| Crystal | Case | Theory | Remark | ΔE relative to wurtzite [meV per formula unit] |
|---|---|---|---|---|
| zinc-blende phase of GaN in which calcium substitution for 6.25% of the cations is compensated by vacancies on 2.08% of the nitrogen sublattice | relaxed lattice parameters and positions (zero stress), one Ga₄₅Ca₃N₄₇ SQS, no configurational averaging | DFT-LDA | not checked against measurements | 18.7 |
| Mg+Nb co-substituted GaN in the zinc blende structure (cation site fractions: Mg 4.17%, Nb 2.08%) | relaxed lattice parameters and positions (zero stress), one Ga₄₅Mg₂NbN₄₈ SQS, no configurational averaging | DFT-LDA | not checked against measurements | 22.5 |
| rs-AlN with 16.7 cation% B | relaxed lattice parameters and positions (zero stress), one Al₄₀B₈N₄₈ SQS, no configurational averaging | GGA-PBEsol | the same calculation in r2SCAN+rVV10 missed its lab check | 338.5 |
| rs-AlN with 16.7 cation% Sc | relaxed lattice parameters and positions (zero stress), one Al₄₀Sc₈N₄₈ SQS, no configurational averaging | GGA-PBEsol | the same calculation in r2SCAN+rVV10 missed its lab check | 92.1 |
| rock salt AlN with B on 8.33% of the cation sites | stress-free, one quasi-random Al44B4N48 cell | DFT-LDA | the same calculation in r2SCAN+rVV10 missed its lab check | 304.3 |
| planar-constrained hexagonal h-Al₀.₇₅Sc₀.₂₅N doped with Zr on 12.5% of cation sites and charge-balanced by 4.17% cation vacancies | relaxed lattice parameters and positions (zero stress), one Al₂₈Sc₁₂Zr₆N₄₈ SQS, no configurational averaging | DFT-LDA | not checked against measurements | 36.0 |
| rs-AlN with 8.33 cation% Dy | relaxed lattice parameters and positions (zero stress), one Al₄₄Dy₄N₄₈ SQS, no configurational averaging | GGA-PBEsol | the same calculation in r2SCAN+rVV10 missed its lab check | 252.9 |
| layered hexagonal (held flat) GaN with Be on 6.25% of the cation sites and compensating vacancies on 2.08% of the N sites | stress-free, one quasi-random Ga45Be3N47 cell | HSE06 on r2SCAN+rVV10 geometries | not checked against measurements | 449.5 |
| Gd-doped zinc-blende Al₀.₆₇Sc₀.₃₃N (4.17% of cations replaced) | relaxed lattice parameters and positions (zero stress), one Al₃₀Sc₁₆Gd₂N₄₈ SQS, no configurational averaging | DFT-LDA | not checked against measurements | 122.5 |
| (Ca, Ta) co-doped layered hexagonal AlN with 33.3% Ca and 16.7% Ta on the cation sites, layers held flat | relaxed lattice parameters and positions (zero stress), one Al₂₄Ca₁₆Ta₈N₄₈ SQS, no configurational averaging | DFT-LDA | not checked against measurements | 39.3 |
| zinc blende GaN with Be on 2.08% of the cation sites and O on 2.08% of the anion sites | stress-free, one quasi-random Ga47BeN47O cell | DFT-LDA | not checked against measurements | 10.4 |
| layered h-GaN (constrained flat) with 16.7% Sc on the cation sublattice and the dopants successively filling adjacent c-planes | Ga₄₀Sc₈N₄₈ cell at its equilibrium lattice parameters | r²SCAN | not checked against measurements | 370.7 |
| B+Y co-substituted AlN in the zinc blende structure (cation site fractions: B 12.5%, Y 12.5%) | relaxed lattice parameters and positions (zero stress), one Al₃₆B₆Y₆N₄₈ SQS, no configurational averaging | GGA-PBEsol | not checked against measurements | 45.4 |
| (Ca, Si) co-doped layered hexagonal AlN with 8.33% Ca and 8.33% Si on the cation sites, layers held flat | relaxed lattice parameters and positions (zero stress), one Al₄₀Ca₄Si₄N₄₈ SQS, no configurational averaging | DFT-LDA | not checked against measurements | 194.8 |
| rock salt Al0.83Sc0.17N with Gd on 12.5% of the cation sites | stress-free, one quasi-random Al34Sc8Gd6N48 cell | r²SCAN | the same calculation in r2SCAN+rVV10 missed its lab check | 302.7 |
| Nd-doped zinc-blende GaN (8.33% of cations replaced) | relaxed lattice parameters and positions (zero stress), one Ga₄₄Nd₄N₄₈ SQS, no configurational averaging | DFT-LDA | not checked against measurements; sensitive to the k-mesh or electronic state | 17.9 |